First-principles data

With HSE, we obtain for Zr₄Zn₃AgIn₄ (space group Imm2) (remark: doubtful: the cell and its end members may not have kept one structure) an energy of mixing from ZrAgIn and ZrZnIn in the P63/mmc structure of -3.913 meV/atom.